First-principles data

BH2 on I-precovered Mo(110) (6.2 I/nm²) (supercell area of 1.12 nm²) was studied in rev-vdW-DF2, where its q_ads (Bader) equals -0.60 e, its change in surface work function after adsorption equals 0.02 eV and its highest harmonic wavenumber of the adsorbate equals 2530 cm⁻¹.